DFT (r2SCAN) run on SnGe4C in P3m1, trigonal finished: ρ = 5.520 g/cm3, mean nearest-neighbour (NN) spacing = 2.269 Å, a-axis lattice constant = 3.884 Å, unit-cell edge length c = 9.698 Å, average distance from the C site to its 4 nearest neighbors = 2.225 Å